Computed values

Q: What does HSE12 give for the (100) surface of Ta2NiGe in P21/m (9.6 Å film)?
A: The electron work function is 3.62 eV.

Task: estimate the DFT-PBEsol result for Sr substituting for Pr in PrZn3P3 in P63/mmc (1 in 6).
Answer: unit-cell edge length a 3.979 Å, unit cell dimension c 19.60 Å, avg. dopant–NN distance (6 neighbors) 2.924 Å and lattice volume change on a per-atom basis 0.417 %

Task: estimate the MS-PBEl result for a P-for-As substitution (site 7 of 8) in Al₃InB₄As₈ in Cm (1/24 substitution).
Answer: density of states within about 0.4 eV of the Fermi energy 0.085 states/eV per atom

Q: What does r2SCAN+rVV10 give for the (11-20) surface plane of Ge₃Si₂C in P3m1 (5.5 Å thick film)?
A: The density of states within about 0.2 eV of the Fermi energy is 0.257 states/eV per atom.

Q: What does DFT (LDA) give for Ag₄CaSrGe₂S₈ in P222?
A: The mean atomic volume is 20.5 Å³ per atom.

Task: estimate the DFT-PBEsol result for CdZnBe₂STe₃ in C2.
Answer: average electron effective mass 0.24 m_e

Task: estimate the DFT-PBEsol result for AlCuPdRh in F-43m.
Answer: density of states within about 0.4 eV of the Fermi energy 0.375 states/eV per atom

Task: estimate the DFT-r2SCAN result for BiNiTe in Pmn2₁.
Answer: unit-cell edge length a 3.999 Å, b 5.425 Å, unit cell dimension c 6.454 Å, ρ 9.376 g cm⁻³, average distance from each atom to its closest neighbor 2.610 Å and minimum atomic pair distance r_min 2.573 Å

Q: What does PBEsol+D3(BJ) give for the (100) surface of KAgSe in P4/nmm (13.3 Å film) (remark: doubtful: it includes the strain energy of another functional's geometry)?
A: The surface energy σ is 0.71 J/m^2.

Q: What does DFT-PBEsol give for BaGeAsP in I212121?
A: The bulk modulus B is 47 GPa.

Q: What does HISS give for Tl₂YNaCl₆ in R-3?
A: The theoretical electronic band gap is 5.74 eV.

Task: estimate the DFT-PBEsol result for Pt7Au2 in P-31m.
Answer: bulk modulus B 261 GPa

Q: What does r2SCAN+D3(BJ) give for KOsOCl4 in C2/m?
A: The mean atomic volume is 22.1 Å³ per atom.

Q: What does DFT-r2SCAN give for Al₅ScN₆ in P31m?
A: The mean atomic volume is 11.0 Å³ per atom.

Task: estimate the r2SCAN+D3(BJ)-ATM result for the (100) surface plane of ZnCdMg₂O₄ in I-42m (7.1 Å thick film).
Answer: surface energy σ 2.73 J/m^2

Q: What does DFT-r2SCAN give for the (100) surface plane of Al₂AgSrSi in Imm2 (4.2 Å thick film)?
A: The average distance from each atom to its closest neighbor is 2.640 Å, the film thickness measured between the outermost atomic centers is 2.359 Å and the minimum atomic pair distance r_min is 2.471 Å.